Simulation summary

In the lab, C (Fd-3m) shows a smallest direct gap of 7.3 eV (diamond, Γ25'v to Γ15c).
Q: What does QSGW with the vertex give for diamond (C) (with r2SCAN cell and atomic positions)?
A: The calculated direct band gap is 7.65 eV.